Task: estimate the PBEsol result for FeNi₁₂Ag₃ intermetallic (space group #123).
Answer: elastic stiffness coefficient c13 165.1 GPa, elastic stiffness coefficient c33 265.0 GPa, elastic stiffness coefficient c44 116.2 GPa, maximum site-projected spin moment 2.787 μB, Poisson's ratio (Voigt–Reuss–Hill average) 0.314 and polycrystalline longitudinal elastic wave velocity vl 5.668 km s⁻¹